Simulation summary

- bare Si(111), with adatoms and rest atoms (2×2), C atom (bonded to H and 2 C; one of 2 alike) of intact adsorbed pyridine, coverage 0.65 per nm²: PBEsol ΔSCF on r2SCAN+rVV10 geometries (remark: the real surface's full reconstruction is left out) EB(C 1s) (adsorbate-free surface E_vac = 0, calibrated to one experimental line) 288.94 eV
- polar orthorhombic Pca21 phase of ZrO2 with selenium on 3.12% of the anion sites, σ = 0, Zr32O62Se2 cell, lowest unconstrained +P → −P path found for 32 f.u.: DFT-PBEsol (remark: not checked against measurements) ferroelectric switching barrier 20.7 meV per formula unit
- amorphous SiO2 surface model (OH coverage = 4.1 nm⁻²), band of the O-H stretch of weakly hydrogen-bonded OH bonded to Hf and Si (one mode per cell) at the reacting site after the step O-H* + O-Hf(OMe)3* → (O)2Hf(OMe)2* + MeOH (earlier: Hf(OMe)4 monomer binds at O-H and loses OMe as MeOH), cell covering 1.5 square nanometres: DFT-PBEsol (remark: one small patch, and a learned potential made the glass; the product may have lower forms) average interatomic distance in the bonds that stretch 0.980 angstrom
- diffusion of the pair of substitutional Cu and a vacancy on N sites along the Σ13 (510)[001] symmetric tilt grain boundary in rock-salt TiN: DFT-PBEsol (remark: not checked against measurements) segregation energy referenced to the identical defect in bulk TiN (negative values favor segregation) -4.04 eV
- clean Ag(111) surface, band of the antisymmetric Si-C stretch of CH3 bonded to Si (mixed with the rock of CH3 bonded to Si; one mode per cell) at the reacting site after the step SiMe3(NMe2) → SiMe3* + NMe2*, cell covering 1.2 square nanometres: r2SCAN+rVV10 (remark: the product may have lower forms) average interatomic distance in the bonds that stretch 1.893 angstrom, interatomic force constant along the bond axis, from the Cartesian Hessian 12.6 eV/Å², relative weight of the specified vibration in the band 69 %
- a-InGaZnO (In:Ga:Zn = 3:2:1), O atom (bonded to 3 In; 3.15 Å from the defect) at interstitial H (charge -1; as H on metal; nearest metals In at 1.8 Å, In at 2.2 Å, Zn at 2.8 Å, In at 3.2 Å and Ga at 3.4 Å): DFT-r2SCAN (remark: not checked against measurements; a learned potential made the glass; usually not the lowest form at this charge; without the cell's charged background, about 0.2 eV higher per unit of positive charge; with the core hole its sign may differ) O 1s binding energy shift in the initial-state approximation, relative to the O mean in the pristine film -0.92 eV, O 1s binding energy shift in the initial-state approximation, relative to the same atom without the defect -0.31 eV
- amorphous Ga-Zn mixed oxide with a molar Ga-to-Zn ratio of 1:5, O atom (bonded to 2 Ga and 2 Zn; 3.89 Å from the defect) at interstitial H (charge +1; as a hydroxyl; nearest metals Zn at 2.3 Å, Zn at 2.4 Å, Zn at 2.4 Å, Ga at 2.6 Å and Zn at 3.1 Å): HSE06 on r2SCAN geometries (remark: such values missed their lab check; a learned potential made the glass; includes a lasting rearrangement of the glass) ¹⁷O quadrupolar coupling constant C_Q 3.17 MHz
- TaC (tantalum carbide) (space group Fm-3m), Ar interstitial defect, kick-out configuration with Ar on the C site, P_Ar = 1 bar, in the absence of compound formation: DFT-r2SCAN (remark: not checked against measurements; the small cell strains the interstitial, raising its energy) log10 of the argon solubility (atoms per host atom) at 100 °C -198.2, log10 of the argon solubility (atoms per host atom) at 400 °C -112.5, log10 of the argon solubility (atoms per host atom) at 800 °C -72.8
- cleavage of the W–O bond by HBr in water for the WO2(OH)-OWO2OH cluster model of WO3, 3 extra explicit H2O, [preassociated etchant] = 1 M, via initial coordination of the entering group to the metal: ωB97M-V/C-PCM//B3LYP-D4 (remark: this method missed its lab check; the change with temperature is unreliable; the metal has fewer neighbors than in many solids, so may react far more easily than its film; the metal may hold too few waters; ωB97M-V's barriers on metals are below measured ones; forms with a further bridge, which can be much lower, were left out) log10 k (Eyring, per bond, k in s⁻¹, 80 °C, 1 M preassociated etchant) 3.1
- MgO (magnesium oxide), vacancy-Sc pair (V_O–Sc_Mg), energetically preferred configuration in each charge state: DD-r2SCAN (remark: the pair may not be bound; not checked against measurements) (2+/+) level relative to the valence band maximum 4.35 eV, pressure coefficient of ε(+2/+1) − EV -13 meV/GPa, pressure coefficient of the depth of the (+2/+1) charge transition level below the conduction band edge 78 meV/GPa
- Ti-doped InGaZnO4 (R3m, 25% of Zn sites substituted, 3.1×10²¹ cm⁻³), Ga and Zn ordered into separate layers, periodic C1h impurity centers in the neutral charge state, lattice vectors from r2SCAN before doping, SOC off: TASK on r2SCAN geometries (remark: not checked against measurements; another form is close in energy, and other methods may prefer it; dopant states pin the Fermi level, so the carrier count is an estimate; the valence band edge is ill-defined) mean position of the second-lowest majority-spin-channel Ti-d state in the conduction band with respect to the valence-band top 4.43 eV, bottom of the second-lowest Ti d level in the conduction band in the majority-spin channel, referenced to the valence band maximum 4.19 eV, top of the next-to-lowest majority-spin-channel Ti d band inside the conduction band, referenced to the VBM 4.50 eV, fractional occupancy of the second-lowest Ti d-derived level in the conduction band, majority spin 13 %, share on Ti of the second-lowest majority-spin Ti d level in the conduction band 81 %
- a-HfO2 on a-Al2O3, O atom (bonded to 4 Hf at 2.02 to 2.80 Å; 6.0 Å from the defect's centre; 5.5 Å into the amorphous HfO2 from the interface) at an O vacancy (charge -2; 0.5 Å into the amorphous HfO2 from the interface) in a stack: PBEsol ΔSCF on HSE06 geometries (remark: atoms' shifts narrowly missed their lab check; one small model of the interface; includes a wider rearrangement of the stack) ΔEB(O 1s) referenced to the average line position inside the a-HfO2 layer without the defect -0.93 eV, initial-state contribution to the O 1s core-level shift relative to the mean line position inside defect-free amorphous HfO2 -0.77 eV, screening contribution to the O 1s binding-energy shift with respect to the average inside the a-HfO2 without the defect -0.16 eV
- exchange reaction In(CH3)3(g) + SnCl4(g) → In(CH3)2Cl(g) + Sn(CH3)Cl3(g): r2SCAN-D4//ωB97X-D3(BJ) (remark: not checked against measurements) enthalpy change from reactants to products at 298 K -98.6 kJ mol⁻¹
- C on Ga's site with added H near the interface of Al2O3 on GaN(0001), 1.3 Å into the GaN from interface 1, the Ga face, (0001), of GaN against Al2O3: DFT-HSE06 (remark: one site in one model) M_tot (spin) for charge state -1 1 μB, largest atomic Hirshfeld spin population, on C, charge state -1 0.54 μB
- clean Mo(110) surface, band of the antisymmetric N-C stretch of CH bonded to two C and N (mixed with the rock of CH3 bonded to C; C-C stretch of CH3 bonded to C; one mode per cell) at the reacting site after the step SiH3(NiPr2) → SiH3* + NiPr2*, cell covering 1.1 square nanometres: rev-vdW-DF2 (remark: such values missed their lab check in r2SCAN+rVV10; the product may have lower forms) harmonic normal-mode frequency 926 cm-1
- NH2-, OH- and NH-terminated amorphous Si2N2O (1.7, 3.4 and 3.4 per nm², respectively), surface N atom (bonded to 2 Si, and to C of the adsorbate; 2.7 Å below the adsorbate-free surface's top heavy atom) beside reacted CF2 (inserted into a surface Si-N bond), θ = 0.85 nm⁻²: r2SCAN on r2SCAN+rVV10 geometries (remark: one small patch, and a learned potential made the glass; the surface is metastable, as it has a lower form; other products may be lower) ground-state QTAIM charge of N -1.93 e, Bader atomic charge q(N) in the core-hole final state, hole charge counted -1.52 e
- the reaction Ir(MeCp)(chd)* → Ir(cyclo[CH2CHCHCHCHCH])(MeCp)* + H* on Ir(211) precovered with 7.7 NH per nm², 1.82 nm² cell, chd: 1,3-cyclohexadiene: RPBE//rev-vdW-DF2 (remark: the barrier may be far too high, as the path may not begin at the reactant's lowest pose; the barrier may be too low, as DFT didn't follow the whole path; DFT didn't follow the whole path) transition-state energy referenced to the vapor-phase reactant 2.89 eV
- iPrOH adsorbed on bare hexagonal La2O3(0001), associative (non-dissociative) adsorption at 0.83 nm⁻²: r2SCAN+rVV10 E_def(surface) 0.09 eV, molecular deformation energy on adsorption 0.04 eV, ΔE_int of the deformed adsorbate and slab -1.02 eV, non-local dispersion part of the adsorption energy -0.25 eV
- amorphous In-Ga mixed oxide with a molar In-to-Ga ratio of 2:1, Ga atom (neighbours O at 1.87, 1.88, 1.89 and 1.89 Å; nearest metal In at 2.90 Å; 2.15 Å from the defect) at an O vacancy (charge +2; the missing O was bonded to 1 In and 2 Ga; nearest metals Ga at 2.1 Å, Ga at 2.2 Å, In at 2.3 Å, Ga at 3.2 Å and In at 3.5 Å): LAK on r2SCAN geometries (remark: such values missed their lab check; a learned potential made the glass) ⁷¹Ga QCC (C_Q) 29.4 MHz, EFG asymmetry parameter η 0.41
- wurtzite cadmium sulfide (space group P63mc), Mn interstitial defect: r2SCAN+rVV10 with HSE06 band edges (remark: a lower state may be missing; such peaks were too low in GaN) PL band maximum ħω_max for radiative capture of a VBM hole in charge state +1 1.35 eV
- polar orthorhombic Pca21 phase of ZrO2 with selenium on 1.56% of the anion sites, zero stress, Zr32O63Se supercell, homogeneous switching with the polar and spacer layers exchanging roles: DFT (LDA) (remark: not checked against measurements) ferroelectric switching barrier 54.2 meV per formula unit, energy difference between the reversed and initial states at fixed dopant positions 27.7 meV per formula unit, half of the polarisation reversal 2P_s along the c-axis 54.9 μC cm⁻²
- the gas-phase dissociative ionization e⁻ + SiCl2(py) → SiCl(py)⁺ + Cl + 2 e⁻, py: pyridine: CCSD(T)//ωB97X-D3(BJ) (remark: not checked against measurements) 0 K thermochemical limit for the reaction 9.96 eV
- interstitial H near the interface of GeO2 on Ge(001), 0.1 Å into the Ge from interface 2, bonded to 1 O at charge +1, bonded to 1 O at charge -1: HISS (remark: one site in one model; a metastable level in HSE06; the H stays a proton, with its electrons on the stack's own atoms; the same calculation in HSE06 missed its lab check) trap energy ET − EV for the 0/-1 transition, referenced to the Ge valence band 0.37 eV
- amorphous In-Zn mixed oxide with a molar In-to-Zn ratio of 2:1, O atom (bonded to 2 In and 2 Zn; 3.14 Å from the defect) at an O vacancy with one H 3.3 Å away (charge -1; as H on metal; the missing O was bonded to 3 In and 1 Zn; the metals nearest to the vacant site are In at 1.8 Å, In at 1.9 Å, In at 2.0 Å, In at 3.4 Å and In at 3.5 Å): DFT-r2SCAN (remark: not checked against measurements; a learned potential made the glass; metals trap two of the electrons, and in HSE06 such forms are almost never as stable as charge +1; without the cell's charged background, about 0.2 eV higher per unit of positive charge; with the core hole its sign may differ) O 1s binding energy shift in the initial-state approximation, relative to the O mean in the pristine film 0.08 eV, O 1s binding energy shift in the initial-state approximation, relative to the same atom without the defect 0.24 eV
- gaseous Mo(CH2CHCHCH2)2(SiH3)2: ωB97X-D3(BJ) (remark: a species has a lower, rearranged form) electric dipole magnitude 2.37 D
- V_O with added N near the a-HfO2/a-In2O3 interface, distance from interface 1 into the amorphous HfO2: 5.4 Å: DFT-r2SCAN (remark: one site in one model; a metastable level in HSE06; the defect moves or rebonds away from this site; includes a wider rearrangement of the stack; the same calculation in HSE06 missed its lab check) Fermi level above the amorphous In2O3 VBM at which charge states +2 and +1 have equal formation energy 0.74 eV
- exchange reaction Al(CH3)2Cl(g) + SiH(CH3)3(g) → AlH(CH3)2(g) + SiCl(CH3)3(g): ωB97X-D3(BJ) Δ‡S at 298 K and 1 bar (singlet PES, referenced to separated reactants) -183.2 J/(mol K), ΔE_ZPE (singlet TS minus separated reactants) 4.7 kJ mol⁻¹
- amorphous In-Zn mixed oxide with a molar In-to-Zn ratio of 1:3, O atom (bonded to 2 In and 2 Zn at 1.92 to 2.23 Å), defect-free quenched configuration #7: DFT-r2SCAN (remark: such values missed their lab check; a learned potential made the glass) ¹⁷O quadrupolar coupling constant C_Q -1.70 MHz, EFG asymmetry parameter η 0.84
- initially bare amorphous HfO2, then modified (added HCl: 5.0 per nm²), recoil ejection of HfCl3 from the surface, kick along the outward normal to the group HfCl3 as a whole with ligands that it shared with its neighbours, which has 3 Hf-O and 2 Cl-Hf bonds to the surface and whose Hf lies 2.27 Å below the highest atom, 1.19 nm² cell at 0 K: RPBE on r2SCAN geometries (remark: not checked against measurements; a learned potential made the glass) frozen-fragment dissociation energy for loss of neutral HfCl3 10.63 eV
- amorphous In-Ga-Zn oxide (In:Ga:Zn = 1:2:1), In atom (bonded to 6 O at 2.13 to 2.34 Å), defect-free, quenched sample 6: DFT-r2SCAN (remark: such values missed their lab check, which had only other elements; a learned potential made the glass) nuclear quadrupole interaction constant C_Q(¹¹⁵In) 162 MHz, EFG asymmetry parameter η 0.09
- HF-induced cleavage of the Si-C bond of Si(OH)3-CH2F in water (cluster model of an as-deposited or plasma-treated low-k film), 3 additional explicit water molecules, 1 M etchant, associative mechanism: LC-ωPBE-D3(BJ)/SMD//B3LYP-D4 (remark: this method missed its lab check; the change with temperature is unreliable) lg(k/s⁻¹) per bond from Eyring theory at 80 °C and c(etchant) = 1 mol/L -11.9
- C (space group Fd-3m), Tc on C's site, charge 0, spin 1/2, about D2d symmetry: DFT-HSE06 spin population summed over all C atoms 0.22 electrons, spin population summed over all Tc atoms 0.78 electrons